SiO2: α-quartz with 3 O added, in charge state −2, structure b5348b
functional: r²SCAN
energy from the start: -0.50 eV

Si: silicon with 2 Si added, structure 943310
functional: our DFT code (PBEsol)
energy from the start: -1.71 eV

Cd2OCl2 [P-3m1]
functional: r2SCAN+rVV10
formation energy: -1.3 eV/atom

CrB-type VB [#63], (010) facet
functional: r2SCAN+rVV10
surface energy: 4.4 J/m2

hexagonal YSi2, (10-11) facet
functional: PBE
surface energy: 0.6 J/m2

Th2Os [#191]
functional: r2SCAN+rVV10
volume: 29 Å³/atom

SiC: 4H-SiC with 2 Cl and 1 H added, in charge state +2, structure 19404d
functional: our DFT code (PBEsol)
energy from the start: -1.80 eV

CrMn [#221]
functional: r2SCAN+rVV10
magnetic moment: 0.4 μB/atom

Cl–Si–O–Si–H dimers
functional: r2SCAN ΔSCF with a full core hole
O 1s shift: -0.81 eV
Si 2p shift of the left atom: 1.69 eV

NiRhSb2Te2 [#4]
functional: r²SCAN
density: 8.35 g/cm³
energy above competing phases: 49 meV/atom
cohesive energy: 3.64 eV/atom
states at Fermi level: 0.50 per eV per atom

NV⁻ defect in diamond containing 1.4% carbon-13 and strained by (−1.8, −1.8, −1.8)%
functional: our DFT code (PBE, 216 sites) and PyCCE
contact coupling a of ¹³C at C1: 130 MHz
nuclear memories per centre: 0.479
Ramsey time T2*: 1.07 µs

tetragonal BaNi2As2 [I4/mmm], (001) surface, no spin
functional: PBE
surface energy: 0.6 J/m2

B2 PdBe
functional: r²SCAN
density: 8.62 g/cm³
cohesive energy: 4.53 eV/atom
states at Fermi level: 0.465 per eV per atom
experiment: density 8.54 g/cm³ (X-ray density)

Si:P (60 nm, 1×10²¹ cm⁻³) on Si:In (1×10¹⁸ cm⁻³) annealed 0.001 s at 1175 °C with interstitial ratio CI/CI* = 0.6
functional: VASP (r2SCAN) with the Fermi model
drive-in: 3.07 nm
sheet resistance: 91.2 Ω/sq
slope at the junction: 0.383 nm/decade
active dopant at the surface: 26.8 10¹⁹ cm⁻³

β-CsCl
functional: r2SCAN+rVV10
density: 3.37 g/cm³
energy above competing phases: 39 meV/atom
cohesive energy: 3.35 eV/atom
experiment: density 3.23 g/cm³ (halite type, high-temperature phase); CsCl (Pm-3m): cohesive energy 151.3 kcal/mol, or 3.281 eV per atom

K2CdF4 [#55]
functional: r²SCAN
formation energy: -2.8 eV/atom

ZnPtV2O8 [#51]
functional: r²SCAN
magnetic moment: 0.0 μB/atom

Tl-1201 (TlSr2CuO5) [#123]
functional: r²SCAN
volume: 14 Å³/atom

UO2(O2) [I4/mmm]
functional: r2SCAN+rVV10
magnetic moment: 0.0 μB/atom

NaB2O2N [#42]
functional: r2SCAN+rVV10
formation energy: -1.8 eV/atom

HfO2:Nb,Sc with a 3-fold VO beside both dopants (Δμ(O) = −4 eV)
functional: VASP (PBEsol, Makov-Payne)
depth of the first electron: 1.66 eV
relaxation energy of the first electron: 0.907 eV
optical depth of the first electron: 2.56 eV
correlation energy U: 0.368 eV
binding energy: 0.600 eV

ThNiAs2 [#129]
functional: r²SCAN
remark: the magnetic order is undecided
largest atomic moment: 0.24 μB
magnetisation: 0.04 T
size of the spin polarisation at Fermi level: 72 %
lead of parallel spins over the best other order: 0.0 meV per magnetic atom

AcInGe [Imma], (103) surface
functional: r²SCAN
surface energy: 0.7 J/m2

HfSnO4 [#65]
functional: r²SCAN
formation energy: -2.8 eV/atom